DFT results

| crystal | symmetry | case | method | result |
|---|---|---|---|---|
| β-distrontium silicate | P21/c | vacancy on the Sr sublattice, site 4e at 0.31 0.16 0.08 | HSE06 | zero-phonon energy for electron capture at a centre of charge -1 5.09 eV; Franck–Condon relaxation energy on electron trapping by the -1 charge state 1.68 eV; average phonon energy for electron capture in charge state -1 70 meV; S (Huang–Rhys, lower bound) for e⁻ capture at q = -1 24.1; classical barrier for nonradiative electron capture in the -1 charge state 1.72 eV; emission maximum assuming radiative electron capture by a center of charge -1 3.41 eV |
| rutile titania | - | Al interstitial | HSE06 | zero-phonon transition energy for hole capture by the q = +2 defect 3.14 eV; Franck–Condon relaxation energy on hole trapping by the +2 charge state 0.92 eV; average phonon energy for hole capture in charge state +2 81 meV; lower bound on the Huang–Rhys factor S for hole capture in charge state +2 11.4; classical nonradiative hole-trapping barrier (defect charge +2 before capture) 1.33 eV; emission peak energy for radiative hole capture in charge state +2 2.21 eV |